DFT results

1. Ir2GaGe (Pmc21), 1 + 1 superlattice: r2SCAN mean interatomic distance between germanium and its 10 nearest neighbouring atoms 2.704 Å